Computed values

With binary-encounter-Bethe (BEB) theory on G0W0 levels//ωB97X-D3(BJ), we obtain for gaseous PMe3 (name: trimethylphosphine) (remark: not checked against measurements) an electron energy at which the ionization cross section peaks of 67 eV.
Calculations on Tc on Ga's site in InGaZnO4 (P2/m) (Ga and Zn ordered in rows, charge +1, spin 3/2, about Cs symmetry, nucleus: Ga with 5 O at 1.86 to 2.21 Å, 3.41 Å from the atom with the most spin, mean of 2 alike) with r2SCAN on HSE06 geometries yield a ⁶⁹Ga nuclear quadrupole coupling eQV_zz/h of 12.9 MHz and a Voronoi atomic spin population ρ of 0.015 electrons.
Calculations on AlAs (F4̄3m) (under (110)[001] shear, all other stress components relaxed) with r2SCAN yield a normal strain εn across the shear plane at γ = 21% of 1.1 %, a normal strain εn across the shear plane at γ = 24.5% of 2.1 %, a normal strain εn across the shear plane at γ = 28% of 3.7 %, a normal strain εn across the shear plane at γ = 28.9% of 4.8 % and a normal strain εn across the shear plane at γ = 29.8% of 5.7 %.
Calculations on a Si atom (bonded to 3 H and Si; one of 2 alike) of intact adsorbed Si2H6 on amorphous HfO2 with 6.7 F per nm² (coverage 0.84 per nm²) with r2SCAN+rVV10 (remark: one small patch, and a learned potential made the glass; the surface is metastable, as it has a lower form) yield a distance from Si to its nearest bonded H neighbour of 1.48 Å, a distance from Si to its farthest bonded H neighbor of 1.50 Å, a d(Si–Si) of 2.34 Å and a height relative to the topmost heavy atom of the surface before adsorption of -0.5 Å.
With r2SCAN, we obtain for a Ga atom (bonded to 5 O; 3.87 Å from the defect) at interstitial H (charge -1; as a hydroxyl; nearest metals Ga at 2.4 Å, Zn at 2.5 Å, Ga at 2.8 Å, In at 2.8 Å and Zn at 3.0 Å) in amorphous In-Ga-Zn-O (In:Ga:Zn = 1:4:1) (remark: not checked against measurements; a learned potential made the glass; metals trap two of the electrons, and in HSE06 such forms are almost never as stable as charge +1; without the cell's charged background, about 0.2 eV higher per unit of positive charge; with the core hole its sign may differ) a Ga 1s XPS binding energy shift (initial-state approximation) referenced to the mean of all Ga sites in the defect-free film of 0.04 eV and a defect-induced initial-state shift in the Ga 1s binding energy of the same atom of -0.04 eV.
Calculations on the etch step (*O)3Si(OH) + HF(g) + H2O(g) → (*O)3SiF + H2O(g) + H2O(g) (HF replacing OH, with H2O as the proton's relay) on SiO₂ (amorphous) with 2.1 × 10¹⁴ OSiMe3/cm² and 2.1 × 10¹⁴ OH/cm² (initial d(Si-O) = 1.60, 1.61, 1.62, 1.65 Å at the reacting Si, 1.62 Å bond broken, cell area 1.45 nm²) with transition-state theory on HSE06-D3(BJ)//r2SCAN+rVV10 (remark: r2SCAN+rVV10 missed its lab check on barriers; one patch of a glass that a learned potential made; one site of one small amorphous model; the products lie above the transition state) yield a log10(k/s⁻¹) for barrier crossing from the adsorbed state at 25 °C of -4.1, a log10(k/s⁻¹) for barrier crossing from the adsorbed state at 250 °C of 2.4 and a log10(k/s⁻¹) for barrier crossing from the adsorbed state at 600 °C of 5.8.
With r2SCAN+rVV10//rev-vdW-DF2, we obtain for Zn(C₂H₅)₂ adsorbed on Ru(0001) already carrying 4.9 C₂H₅ adsorbates per square nanometre (cell cross-section 1.02 nm^2) (remark: the same calculation in rev-vdW-DF2 missed its lab check on clean surfaces; an adsorbed state may be short-lived; the layer has a lower arrangement that the search missed; the search may have missed a lower arrangement of the layer) an E_ads (negative if bound) of -1.35 eV.
Measurements on W (Im-3m) find a mean surface energy of 2.8 J/m² (crystal-vapor). With LDA on rescaled PBEsol geometries, we obtain for W (3 0 1) (Im3̄m) (off-cut from (100), not reconstructed) (remark: not checked against measurements) an E_surf of 4.19 J m-2.
With r2SCAN+rVV10, we obtain for ZrO₂:Ga (Pca2₁, 6.25% cation-site substitution, 1.56% of O sites vacant for charge balance) (polar-phase (001) in-plane lattice, ε∥ = -1%, this phase in its lowest-energy epitaxial orientation, single quasirandom Zr₃₀Ga₂O₆₃ supercell) (remark: not checked against measurements) a total energy difference with respect to the Pca2_1 ferroelectric film of 0.0 meV per formula unit.
With r2SCAN-D4//ωB97X-D3(BJ), we obtain for the gas-phase dissociative electron attachment e⁻ + Cu(nacnac)(PF3) → Cu(PF3)⁻ + nacnac (nacnac: N,N'-dimethyl-2,4-pentanediiminato) (remark: not checked against measurements) a 0 K thermochemical threshold energy of 3.23 eV.
With ωB97M-V//ωB97X-D3(BJ), we obtain for the product-side complex in the gas-phase protolytic ligand exchange AlH₂F + H₂ → AlH₃ + HF (multiplicity: singlet) (remark: not checked against measurements) an enthalpy at 298 K with respect to the infinitely separated reactants of 139.2 kJ/mol.
Calculations on antipolar orthorhombic Pbca ZrO₂ with cation fractions of 6.25% aluminum and 6.25% vanadium (0 GPa, Zr₂₈Al₂V₂O₆₄ quasirandom supercell, single configuration) with r2SCAN+rVV10 yield an effective coordination number of O of 3.3 and an average bond length of O of 2.104 Å.